1. AgNCO (space group Cmcm), neutral Ag interstitial, 32-atom cell, from the pure elements: HSE06+D3(BJ) (remark: doubtful: it includes the strain energy of another functional's geometry) defect formation enthalpy ΔHf 2.8 eV
2. Ba₄CuZn (space group P4/mmm): r²SCAN average DOS within approximately ±0.2 eV of the Fermi level 1.065 states/eV per atom
3. AgCd₂GaSe₄ (space group Cm), (010) facet, 6.3 Å thick film: r²SCAN+D4 electron affinity χ 4.0 eV
4. Fe4CoPd2Ni (space group P4mm): GGA-PBEsol magnetic moment 1.7 μ_B/atom